## zinc blende Si0.5Ge0.5 (space group F-43m, no. 216)
revPBE results
remark: doubtful: it includes the strain energy of another functional's geometry
energy relative to the Imm2 structure: 9.51 meV/atom